Simulation summary

crystal, space group, theory, result
Ta3HfC4, "Pm-3m, No. 221", DFT-r2SCAN, "single-axis rms displacement u_rms (Hf, 298 K) 0.045 angstrom; single-axis rms displacement u_rms (Ta, 298 K) 0.054 angstrom; single-axis rms displacement u_rms (C, 298 K) 0.057 angstrom"
CuZnCr4S8, F-43m, DFT-r2SCAN, "single-axis rms displacement u_rms (Cu, 298 K) 0.094 angstrom; single-axis rms displacement u_rms (Zn, 298 K) 0.091 angstrom; single-axis rms displacement u_rms (Cr, 298 K) 0.080 angstrom; single-axis rms displacement u_rms (S, 298 K) 0.081 angstrom"
Sc2In4O9, P-3c1, DFT-r2SCAN, "single-axis rms displacement u_rms (Sc, 298 K) 0.065 angstrom; single-axis rms displacement u_rms (In, 298 K) 0.064 angstrom; single-axis rms displacement u_rms (O, 298 K) 0.075 angstrom"
BaCuP2O7, P-1, DFT-r2SCAN, "single-axis rms displacement u_rms (Ba, 298 K) 0.094 angstrom; single-axis rms displacement u_rms (Cu, 298 K) 0.087 angstrom; single-axis rms displacement u_rms (P, 298 K) 0.079 angstrom; single-axis rms displacement u_rms (O, 298 K) 0.102 angstrom"
rhodonite (manganese(II) metasilicate), -, r2SCAN+U, "single-axis rms displacement u_rms (Mn, 298 K) 0.091 angstrom; single-axis rms displacement u_rms (Si, 298 K) 0.071 angstrom; single-axis rms displacement u_rms (O, 298 K) 0.093 angstrom"
GaS (gallium monosulfide), "P-6m2, No. 187", r2SCAN+rVV10, "single-axis rms displacement u_rms (Ga, 298 K) 0.104 angstrom; single-axis rms displacement u_rms (S, 298 K) 0.102 angstrom"
PtAg6F12, "R-3, No. 148", DFT-r2SCAN, "single-axis rms displacement u_rms (Ag, 298 K) 0.140 angstrom; single-axis rms displacement u_rms (Pt, 298 K) 0.112 angstrom; single-axis rms displacement u_rms (F, 298 K) 0.171 angstrom"
high-pressure clinoenstatite (magnesium metasilicate), -, DFT-r2SCAN, "single-axis rms displacement u_rms (Mg, 298 K) 0.074 angstrom; single-axis rms displacement u_rms (Si, 298 K) 0.058 angstrom; single-axis rms displacement u_rms (O, 298 K) 0.071 angstrom"
ordered inverse spinel dimagnesium titanate, -, DFT-r2SCAN, "single-axis rms displacement u_rms (Mg, 298 K) 0.071 angstrom; single-axis rms displacement u_rms (Ti, 298 K) 0.065 angstrom; single-axis rms displacement u_rms (O, 298 K) 0.070 angstrom"
P-copper tungsten sulfide, -, r2SCAN+rVV10, "single-axis rms displacement u_rms (Cu, 298 K) 0.125 angstrom; single-axis rms displacement u_rms (W, 298 K) 0.093 angstrom; single-axis rms displacement u_rms (S, 298 K) 0.116 angstrom"
ThK2TeO6, "Fm-3m, No. 225", DFT-r2SCAN, "single-axis rms displacement u_rms (K, 298 K) 0.109 angstrom; single-axis rms displacement u_rms (Th, 298 K) 0.055 angstrom; single-axis rms displacement u_rms (Te, 298 K) 0.051 angstrom; single-axis rms displacement u_rms (O, 298 K) 0.098 angstrom"
VTaHfO6, "P42nm, No. 102", r2SCAN+U, "single-axis rms displacement u_rms (Hf, 298 K) 0.063 angstrom; single-axis rms displacement u_rms (Ta, 298 K) 0.060 angstrom; single-axis rms displacement u_rms (V, 298 K) 0.060 angstrom; single-axis rms displacement u_rms (O, 298 K) 0.076 angstrom"
WYN3, "Ama2, No. 40", DFT-r2SCAN, "single-axis rms displacement u_rms (Y, 298 K) 0.082 angstrom; single-axis rms displacement u_rms (W, 298 K) 0.056 angstrom; single-axis rms displacement u_rms (N, 298 K) 0.085 angstrom"
SnGaBa2P, "P21/m, No. 11", r2SCAN+rVV10, "single-axis rms displacement u_rms (Ba, 298 K) 0.116 angstrom; single-axis rms displacement u_rms (Ga, 298 K) 0.115 angstrom; single-axis rms displacement u_rms (Sn, 298 K) 0.115 angstrom; single-axis rms displacement u_rms (P, 298 K) 0.112 angstrom"
CuYS2, "P2/m, No. 10", DFT-r2SCAN, "single-axis rms displacement u_rms (Y, 298 K) 0.084 angstrom; single-axis rms displacement u_rms (Cu, 298 K) 0.119 angstrom; single-axis rms displacement u_rms (S, 298 K) 0.085 angstrom"
RhTiSi, "Pnma, No. 62", DFT-r2SCAN, "single-axis rms displacement u_rms (Ti, 298 K) 0.076 angstrom; single-axis rms displacement u_rms (Rh, 298 K) 0.062 angstrom; single-axis rms displacement u_rms (Si, 298 K) 0.069 angstrom"
FeCaOSe, "Pnma, No. 62", DFT-r2SCAN, "single-axis rms displacement u_rms (Ca, 298 K) 0.098 angstrom; single-axis rms displacement u_rms (Fe, 298 K) 0.105 angstrom; single-axis rms displacement u_rms (O, 298 K) 0.096 angstrom; single-axis rms displacement u_rms (Se, 298 K) 0.097 angstrom"
Sr7SnB6O18, "R-3, No. 148", DFT-r2SCAN, "single-axis rms displacement u_rms (Sr, 298 K) 0.094 angstrom; single-axis rms displacement u_rms (Sn, 298 K) 0.067 angstrom; single-axis rms displacement u_rms (B, 298 K) 0.083 angstrom; single-axis rms displacement u_rms (O, 298 K) 0.102 angstrom"
In2Ba3O6, "I4/mmm, No. 139", DFT-r2SCAN, "single-axis rms displacement u_rms (Ba, 298 K) 0.089 angstrom; single-axis rms displacement u_rms (In, 298 K) 0.071 angstrom; single-axis rms displacement u_rms (O, 298 K) 0.117 angstrom"
ScRbO2, "R-3m, No. 166", DFT-r2SCAN, "single-axis rms displacement u_rms (Rb, 298 K) 0.092 angstrom; single-axis rms displacement u_rms (Sc, 298 K) 0.067 angstrom; single-axis rms displacement u_rms (O, 298 K) 0.076 angstrom"
VAlSr2O5, "Ima2, No. 46", r2SCAN+U, "single-axis rms displacement u_rms (Sr, 298 K) 0.077 angstrom; single-axis rms displacement u_rms (Al, 298 K) 0.064 angstrom; single-axis rms displacement u_rms (V, 298 K) 0.062 angstrom; single-axis rms displacement u_rms (O, 298 K) 0.083 angstrom"
Ba3Al2P4, Pnma, r2SCAN+rVV10, "single-axis rms displacement u_rms (Ba, 298 K) 0.107 angstrom; single-axis rms displacement u_rms (Al, 298 K) 0.092 angstrom; single-axis rms displacement u_rms (P, 298 K) 0.098 angstrom"
LaRhIn, P-62m, DFT-r2SCAN, "single-axis rms displacement u_rms (La, 298 K) 0.104 angstrom; single-axis rms displacement u_rms (Rh, 298 K) 0.120 angstrom; single-axis rms displacement u_rms (In, 298 K) 0.102 angstrom"
Cs2MnF6 (caesium hexafluoromanganate(IV)), "Fm-3m, No. 225", r2SCAN+U, "single-axis rms displacement u_rms (Cs, 298 K) 0.158 angstrom; single-axis rms displacement u_rms (Mn, 298 K) 0.140 angstrom; single-axis rms displacement u_rms (F, 298 K) 0.172 angstrom"
BaSeS2, P-421m, r2SCAN+rVV10, "single-axis rms displacement u_rms (Ba, 298 K) 0.106 angstrom; single-axis rms displacement u_rms (Se, 298 K) 0.102 angstrom; single-axis rms displacement u_rms (S, 298 K) 0.107 angstrom"
IrBaSbO6, "P312, No. 149", DFT-r2SCAN, "single-axis rms displacement u_rms (Ba, 298 K) 0.097 angstrom; single-axis rms displacement u_rms (Ir, 298 K) 0.070 angstrom; single-axis rms displacement u_rms (Sb, 298 K) 0.073 angstrom; single-axis rms displacement u_rms (O, 298 K) 0.096 angstrom"
Np(PO4)F, P21/c, DFT-r2SCAN, "single-axis rms displacement u_rms (Np, 298 K) 0.065 angstrom; single-axis rms displacement u_rms (P, 298 K) 0.070 angstrom; single-axis rms displacement u_rms (O, 298 K) 0.102 angstrom; single-axis rms displacement u_rms (F, 298 K) 0.129 angstrom"
ZnGeP2 (ZGP), "P-4m2, No. 115", DFT-r2SCAN, "single-axis rms displacement u_rms (Zn, 298 K) 0.092 angstrom; single-axis rms displacement u_rms (Ge, 298 K) 0.078 angstrom; single-axis rms displacement u_rms (P, 298 K) 0.080 angstrom"
Pt2Nb, "Immm, No. 71", DFT-r2SCAN, "single-axis rms displacement u_rms (Nb, 298 K) 0.060 angstrom; single-axis rms displacement u_rms (Pt, 298 K) 0.061 angstrom"
SrFe2As2 (strontium iron arsenide), "I4/mmm, No. 139", DFT-r2SCAN, "single-axis rms displacement u_rms (Sr, 298 K) 0.108 angstrom; single-axis rms displacement u_rms (Fe, 298 K) 0.094 angstrom; single-axis rms displacement u_rms (As, 298 K) 0.093 angstrom"
Ca2CoSbO6, P21/c, r2SCAN+U, "single-axis rms displacement u_rms (Ca, 298 K) 0.081 angstrom; single-axis rms displacement u_rms (Co, 298 K) 0.063 angstrom; single-axis rms displacement u_rms (Sb, 298 K) 0.054 angstrom; single-axis rms displacement u_rms (O, 298 K) 0.080 angstrom"
L12-ordered Pt3Co, -, DFT-r2SCAN, "single-axis rms displacement u_rms (Co, 298 K) 0.072 angstrom; single-axis rms displacement u_rms (Pt, 298 K) 0.063 angstrom"